Na2BeS2 in Ibam / DFT (r2SCAN) / closest Be–S contact distance 2.14 Å / closest Na–S contact distance 2.80 Å
C20H24Br2N8O6S2 in P-1 / r²SCAN+rVV10 / closest C–Br contact distance 1.90 Å
Ga(SO4)F in C2/c / DFT (r2SCAN) / ∂E_g/∂p 117 meV/GPa / computed slope of E_g versus the natural logarithm of volume -8.09 eV / computed direct band gap deformation potential ∂E_g,dir/∂ln V -8.09 eV / bulk modulus 69.1 GPa
Cu5Ge in R32 / DFT (r2SCAN) / small-sphere absorption in water over the 400–700 nm range 20 μm²/μm³ / small-sphere absorption in water over the 700–1350 nm range 2.5 μm²/μm³
Nb5V2Mo4 in C2/m / DFT (r2SCAN) / C11 305 GPa / C12 141 GPa / C13 155 GPa / C22 346 GPa / C23 146 GPa / C33 333 GPa
VCo2Pt6 in C2/m / DFT (r2SCAN) / average partial charge on vanadium by Bader partitioning 1.36 e / average partial charge on cobalt by Bader partitioning 0.55 e / average partial charge on platinum by Bader partitioning -0.41 e
RbTlFe2Br8 in P-1 / r²SCAN+U+rVV10 / electron effective mass for density of states calculations 9.1 m_0 / effective density of states in the conduction band at 300 K 6.8e+20 cm⁻³ / energy separation to the next conduction band of the same spin 0.00 eV / effective mass of holes 4.0 m_0 / m_dh* 5.3 m_0 / valence-band effective DOS at 300 K 3e+20 cm⁻³
Rb2B2S7 in C2/c / r²SCAN+rVV10 / electron effective mass 1.10 m_0
Ti5Mo in P-1 / DFT (r2SCAN) / spectral position of the reflectivity minimum 450 nm / dip reflectance 53 %
LiTl2AlF6 in Fm-3m / DFT (r2SCAN) / atomic volume 13.5 Å³ per atom
Pd8Si2Sb in C2/m / DFT (r2SCAN) / Im ε_inter at ħω = 3 eV 11 / Im ε_inter at ħω = 5 eV 6.0
Ti4GeSb2 in I4/mcm / DFT (r2SCAN) / Ti-projected spin moment magnitude from a calculation with spin-orbit coupling 0.37 Bohr magnetons
Ca3AlSi3 in C2/m / DFT (r2SCAN) / g(E_F) 0.26 per eV per atom
Ti6GeTe2 in P-62m / DFT (r2SCAN) / B_0 120 GPa
Ac2CuGaO6 in P4/mmm / hybrid DFT (HSE06) / computed band gap E_g 1.95 eV
Sr2MgPd2 in C2/m / DFT (r2SCAN) / electric field gradient (EFG) V_zz at magnesium nuclei 0.09 ×10²¹ V/m² / EFG asymmetry (Mg) 0.15 / absolute value of eQV_zz/h at the magnesium nucleus 0.423 MHz / highest NQR transition frequency for Mg 0.126 MHz
Ba3Mg7Ge4 in C2/m / DFT (r2SCAN) / B_0 40 GPa
LaMgAu2Ga in I-4m2 / DFT (r2SCAN) / unscreened intraband plasma energy 5.15 eV / smallest principal value of unscreened ħω_p 4.38 eV / lowest plasmon energy 12.25 eV / localised surface plasmon Q factor (−ε_1/ε_2) for 633 nm light 0.56 / solar absorptivity of the opaque material 34 % / visible light transmittance of a 10 nm film 35 %
Ca2ScUO6 in P21/c / hybrid DFT (HSE06) / maximum magnitude of the atomic-sphere moment μ(U) 0.87 Bohr magnetons
Cs3PaF8 in C2/c / DFT (r2SCAN) / n(F 2p) per atom summed over filled states 5.5 / mean energy of the filled fluorine 2p states measured from the valence band edge -1.12 eV
Pb3Ge5Br16 in Cm / r²SCAN+rVV10 / mean Bader atomic volume of lead 25.3 Å^3 / mean Bader atomic volume of germanium 18.7 Å^3 / mean Bader atomic volume of bromine 38.1 Å^3
CsK2PdF5 in P4/mbm / DFT (r2SCAN) / computed minimum direct band gap 2.77 eV
LaAlBi2 in P6/mmm / hybrid DFT (HSE06) / computed band gap E_g 0.00 eV
Sr2CuGe2O7 in P-421m / hybrid DFT (HSE06) / computed minimum direct band gap 3.81 eV
RbYZnS3 in Cmcm / r²SCAN+rVV10 / energy above the convex hull 8 meV per atom / cohesive energy 4.45 eV atom⁻¹ / calculated density 3.69 g/cm3
Ga5Sn in Cmmm / DFT (r2SCAN) / small-sphere absorption in water over the 400–700 nm range 2.6 μm²/μm³ / small-sphere absorption in water over the 700–1350 nm range 0.95 μm²/μm³
CaSn4Te5 in I4/mmm / r²SCAN shifted to the HSE06 gap+SOC / computed absorption threshold measured from the band-gap energy 0.05 eV / E_onset (direct absorption, α = 10/μm) 0.83 eV / α_dir(589 nm) 90 per μm / ideal solar conversion efficiency of a 0.5 micron thick PV cell without phonon-assisted absorption 5.4 %
TlTmSe2 in R-3m / r²SCAN+rVV10 (remark: 4f levels left out) / energy above the convex hull 0.0 meV per atom / calculated density 7.97 g/cm3 / formation energy per atom including spin-orbit coupling -1.564 eV atom⁻¹
ZnPt(CN)4 in P42/mcm / DFT (r2SCAN) / ab-plane hole mass 17 m_0
Cu3SiSe4 in I-42m / DFT (r2SCAN) / ħω_p 2.72 eV / Fermi-surface rms average of v_F 2.87 ×10⁵ m/s / bulk resistivity × electron mean free path 21.2 ×10⁻¹⁶ Ω m² / smallest principal plasma frequency 2.65 eV / ħω_p (max) 2.76 eV / ρλ product along the best axis 19.8 ×10⁻¹⁶ Ω m²
Fe5Ir in Cmmm / DFT (r2SCAN) / average partial charge on iron by Bader partitioning 0.22 e / average partial charge on iridium by Bader partitioning -1.10 e
MgSnTeO6 in P-31c / DFT (r2SCAN) / energy spacing of the two uppermost valence bands 0.00 eV